BEEF-vdW on rescaled rev-vdW-DF2 geometries predicts that the Ge_Sc defect in the topmost plane of the Sc-terminated (010) surface of ScSi (axes c < a < b) (remark: the same calculation in rev-vdW-DF2 missed its lab check on pure metals; run without spin, though it may be magnetic; reference state: run without spin, though it may be magnetic) has a ΔE$_{seg}$ (this site minus the equivalent site at 4.8 Å depth) of -1.22 eV.

r2SCAN+rVV10 gives a short-circuited thin-film capacitor of (001)-oriented P4mm PbZr$_{0.5}$Ti$_{0.5}$O$_{3}$ contacted by the NiO$_{2}$ planes of two LaNiO$_{3}$(001) electrodes (17 cation planes thick, ending in PbO, ordered alloy, cubic perovskite LaNiO3 strained to fit the film, abrupt single-domain model, planes counted from the interface that the polarization points away from) (remark: not checked against measurements; the electrode is strained by up to 5.1%) a LDOS at E$_{F}$ (cation plane 7) of 0.00049 per eV per cation, a LDOS at E$_{F}$ (cation plane 8) of 3.4e-05 per eV per cation, a LDOS at E$_{F}$ (cation plane 9) of 4.1e-05 per eV per cation, a LDOS at E$_{F}$ (cation plane 10) of 7.4e-06 per eV per cation, a LDOS at E$_{F}$ (cation plane 11) of 4.1e-06 per eV per cation and a LDOS at E$_{F}$ (cation plane 12) of 6.7e-05 per eV per cation.

PBEsol on rescaled r2SCAN geometries gives a freestanding nanowire (growth direction [110], diameter 1.26 nm) of tetragonal WSi$_{2}$ in I4/mmm, tetragonal (42-atom W$_{14}$Si$_{28}$ repeat unit) (remark: functionals differ widely on its moments; its moments gain little, and may vanish with more k-points) a max. site magnetic moment of 0.00 μB.

r2SCAN+SOC predicts that cubic CuSe$_{2}$ in Pa-3, cubic (DFT-r2SCAN optimised crystal structure) has a ρ₀λ product (constant mean free path approximation) of 15.4 ×10⁻¹⁶ Ω m².

HSE06 on r2SCAN geometries predicts that an O atom (bonded to 1 In, 2 Ga and 1 Zn; 3.20 Å from the defect) at an O vacancy holding two H (charge +2; as one H on metal and a hydroxyl; the missing O was bonded to 3 In and 1 Ga; nearest metals Ga at 1.7 Å, In at 2.3 Å, In at 2.6 Å, In at 2.9 Å and In at 3.3 Å) in In-Ga-Zn oxide (amorphous, 3:1:1 metal atomic ratio) (remark: such values missed their lab check; a learned potential made the glass) has a ¹⁷O quadrupole coupling C_Q (eQV_zz/h) of 4.70 MHz.

HSE06-D3(BJ)//r2SCAN+rVV10 gives the reaction [C5H5N]H* + Hf(NMe2)4 → [C5H5N]Hf(NMe2)3* + HNMe2 (Hf(NMe2)4 = tetrakis(dimethylamido)hafnium) at a full inhibitor layer of pyridine (bound by pyridine + H* → C5H6N*; 1.4 per nm²), less one molecule per cell, on amorphous TiO2 with 4.1 OH per nm² (1.46 nm² cell) (remark: not checked against measurements; a product has no bond to the surface, and might desorb; one patch of a glass that a learned potential made) a reaction energy to the adsorbed products, relative to the separated reactants of -1.77 eV and a ΔE$_{r}$ for non-interacting reactants going to non-interacting products of -0.82 eV.

DFT-r2SCAN gives an O atom (bonded to 1 In, 1 Ga and 1 Zn; 3.15 Å from the defect) at an O vacancy holding one H (charge +1; as H on metal; the missing O was bonded to 2 In and 2 Zn; nearest metals Zn at 1.9 Å, In at 2.0 Å, In at 2.4 Å, Zn at 2.5 Å and Zn at 3.8 Å) in InGaZnO$_{4}$ in the amorphous phase (remark: not checked against measurements; a learned potential made the glass; without the cell's charged background, about 0.2 eV higher per unit of positive charge; with the core hole its sign may differ) an initial-state O 1s binding energy relative to the average for oxygen in the defect-free film of -0.55 eV and an initial-state ΔBE(O 1s) vs. the same atom without the defect of 0.18 eV.

DFT-r2SCAN predicts that a Zn atom (bonded to 4 O at 1.92 to 2.04 Å) in In-Ga-Zn oxide (amorphous, 1:3:6 metal atomic ratio) (pristine structure from quench run 1) (remark: such values missed their lab check; a learned potential made the glass) has a zinc-67 quadrupolar coupling C_Q of 21.8 MHz and an EFG asymmetry parameter η of 0.76.

PBEsol on HSE06 geometries predicts that a Cr atom occupying an In lattice site in bixbyite In$_{2}$O$_{3}$ (charge +1, spin 1, on the In site with 6 O at a mean 2.19 Å, about C2 symmetry, nucleus: In with 6 O at 2.13 to 2.26 Å, 3.33 Å from the atom with the most spin, mean of 2 alike) (remark: the isotropic part lacks core polarization) has a Fermi contact hyperfine parameter a of ¹¹⁵In of 89.6 MHz and an anisotropic ¹¹⁵In hyperfine interaction constant b (A∥ = a + 2b) of 2.07 MHz.

RPBE on rescaled r2SCAN geometries gives a free-standing (110) slab, 1.78 nm thick, of cubic Mo in Im-3m, cubic (at 300 K, for charge transport in the [1-1-1] direction in a slab of 8 atomic planes) (remark: not checked against measurements) a ballistic-limit G/W (chemical potential shift Δμ = -0.2 eV) of 29.5 G₀/nm, a ballistic-limit G/W (chemical potential shift Δμ = -0.1 eV) of 29.8 G₀/nm, a ballistic-limit G/W (chemical potential shift Δμ = +0.1 eV) of 31.8 G₀/nm and a ballistic-limit G/W (chemical potential shift Δμ = +0.2 eV) of 34.1 G₀/nm.

r2SCAN-D4/SMD//B3LYP-D4 with no outer waters predicts that [Ba(H$_{2}$O)$_{9}$]²⁺ + NH$_{3}$ ⇌ [Ba(NH$_{3}$)(H$_{2}$O)$_{8}$]²⁺ + H$_{2}$O in water (remark: the same calculation in ωB97M-V/SMD missed its lab check; the method's mean absolute error on like measurements is 8.8 log units) has a log10 of the complex formation constant at 25 °C of -1.2.

DFT-r2SCAN predicts that a freestanding nanowire (growth direction [100], diameter 0.62 nm) of tetragonal NbAs in I4$_{1}$md, tetragonal (6-atom Nb$_{3}$As$_{3}$ repeat unit) (remark: not checked against measurements) has an excess energy with respect to bulk at 0 K of 0.956 eV/atom and an excess energy per unit nominal surface area at 0 K of 1.35 J/m^2.